Computed values

formula	system	theory	remark	harmonic normal-mode frequency [cm-1]	harmonic frequency with H replaced by D [cm-1]
(101) surface of α-cristobalite SiO2 with 4.9 Q³ silanols/nm²	band of the Si-O stretch of OH bonded to Si (mixed with the motion of the slab's own bonds; bend of OH bonded to Si; one mode per cell) at the reacting site before the step O-HfCl3* + NH3 → O-HfCl2(NH2)* + HCl (earlier: HfCl4 binds at O-H and loses Cl as HCl), 1.6 nm² cell	r2SCAN+rVV10	such values missed their lab check in r2SCAN+rVV10	967	944